Computed values

Crystal & System & Method & Remark & Hf 4f7/2 BE (vs. E$_{vac}$ of the adsorbate-free surface, one-point calibration to experiment) [eV] \\
\hline
pristine ($\bar{1}$11) facet of m-HfO$_2$ & surface Hf atom (bonded to 6 O, and to F of the adsorbate; 0.9 Å below the adsorbate-free surface's top heavy atom; one of 2 alike) beside reacted hexafluorobutadiene (split into C4F5 (on Hf and O) and F (on Hf)), surface coverage 0.76 nm⁻² & PBEsol ΔSCF on r²SCAN+rVV10 geometries & its lab check passed, but had no case like this; its calibration, in a metal, may not carry over; other products may be lower; less sure for a transition metal in a compound & 21.39 \\